Calculated properties

## V2MnCo9 (P4/mmm), neutral Co-on-Mn antisite, 48-atom cell
DFT (r2SCAN) results
remark: doubtful
electronic DOS in a window of about ±0.4 eV centered on the Fermi energy: 0.813 states/eV per atom
spin polarization near the Fermi level: -66.65 %
net μ<sub>spin</sub> per cell: 51.24 Bohr magnetons
max. atomic spin moment m<sub>s</sub>: 3.653 Bohr magnetons

## rhombohedral Y<sub>8</sub>Ge<sub>3</sub>PS<sub>4</sub> (R-3m), neutral sulfur-on-germanium antisite defect, 32-site supercell
optPBE-vdW results
electronic DOS in a window of about ±0.4 eV centered on the Fermi energy: 0.259 states/eV per atom

## orthorhombic Ru<sub>5</sub>Ni<sub>3</sub>Ir<sub>3</sub>Co (Imm2)
vdW-DF2 results
electronic DOS in a window of about ±0.4 eV centered on the Fermi energy: 1.335 states/eV per atom
spin polarization near the Fermi level: -6.92 %
max. atomic spin moment m<sub>s</sub>: 1.039 Bohr magnetons

## Ta2NbGa2 (P4/mbm), Hf substituting for Ta, 1 in 12
DFT-PBEsol results
electronic DOS in a window of about ±0.4 eV centered on the Fermi energy: 0.403 states/eV per atom

## triclinic Si<sub>7</sub>C<sub>4</sub>Ge<sub>3</sub> (P1), nitrogen-for-carbon substitution (site 1 of 4), substitution level 1/8
BEEF-vdW results
electronic DOS in a window of about ±0.4 eV centered on the Fermi energy: 0.165 states/eV per atom

## TaHfS2Te2 (P3m1), neutral Hf_Ta, cell size N_atoms = 24
r2SCAN+D3(BJ) results
electronic DOS in a window of about ±0.4 eV centered on the Fermi energy: 0.399 states/eV per atom

## Zr5Sb3S (P-31m), neutral Sb vacancy, 54-atom cell
hybrid DFT (HSE06) results
electronic DOS in a window of about ±0.4 eV centered on the Fermi energy: 0.474 states/eV per atom

## Mn2Sb2O7 (Fd-3m), neutral O vacancy (4-fold site), 44-atom cell
DFT-PBEsol results
remark: not the ground state
electronic DOS in a window of about ±0.4 eV centered on the Fermi energy: 0.102 states/eV per atom
spin polarization near the Fermi level: -39.84 %
net μ<sub>spin</sub> per cell: 40.02 Bohr magnetons
max. atomic spin moment m<sub>s</sub>: 4.310 Bohr magnetons

## tetragonal CaYPt<sub>2</sub> (P4/mmm), neutral platinum-site vacancy, 32-site supercell
HISS results
electronic DOS in a window of about ±0.4 eV centered on the Fermi energy: 0.375 states/eV per atom

## monoclinic RbCuTe<sub>3</sub> (C2/c), cadmium-for-copper substitution, substitution level 1/6
DFT-PBEsol results
electronic DOS in a window of about ±0.4 eV centered on the Fermi energy: 0.375 states/eV per atom

## tetragonal Cu<sub>2</sub>PdCo<sub>4</sub>Pt (P4/mmm)
DFT (r2SCAN) results
electronic DOS in a window of about ±0.4 eV centered on the Fermi energy: 0.821 states/eV per atom
spin polarization near the Fermi level: -68.30 %
max. atomic spin moment m<sub>s</sub>: 2.078 Bohr magnetons

## monoclinic Ir<sub>3</sub>Rh (C2/m)
DFT (r2SCAN) results
electronic DOS in a window of about ±0.4 eV centered on the Fermi energy: 1.002 states/eV per atom

## IrAl3 (P63/mmc), In substituting for Al (3-fold site), 1.85% In
DFT (r2SCAN) results
remark: doubtful: the cells may differ in a second way, such as a distortion that only some of them made, so their differences needn't come from the stated change
electronic DOS in a window of about ±0.4 eV centered on the Fermi energy: 0.171 states/eV per atom

## CaAu8Al4 (C2/m), neutral Al vacancy, 26-atom cell
v2-sregTM results
electronic DOS in a window of about ±0.4 eV centered on the Fermi energy: 0.347 states/eV per atom

## trigonal PdNiAgIn<sub>2</sub> (P3m1)
hybrid DFT (HSE06) results
electronic DOS in a window of about ±0.4 eV centered on the Fermi energy: 0.387 states/eV per atom

## FeCo3Pt4 (I4/mmm), Ir substituting for Co (next to 4 Co and 8 Pt), 1 in 12
DFT-PBEsol results
electronic DOS in a window of about ±0.4 eV centered on the Fermi energy: 1.070 states/eV per atom
spin polarization near the Fermi level: -44.42 %
max. atomic spin moment m<sub>s</sub>: 3.082 Bohr magnetons